Cs₃FI₂ in P3̄m1, lattice fixed to that of Cs₃FBr₂ | HSE | computed direct band gap: 5.160 eV
SnGe in Imm2, +3.38% shear strain between [010] and [100] | GFN1-xTB (tight binding) | lowest zone-center optical phonon frequency (negative if imaginary): 25.62 cm⁻¹